We ran HSE06+D3(BJ) on a near-interface oxygen interstitial in a-HfO2/ML-WSe2 (0.2 Å into the monolayer WSe2 from interface 1, bonded to 1 Hf + 1 Se at charge 0, bonded to 3 Hf at charge -2) (remark: one site in one model; this method missed its lab check) and found that its isotropic 183W hyperfine splitting constant of the atom bearing the most spin density, in the -1 charge state is 109.1 MHz.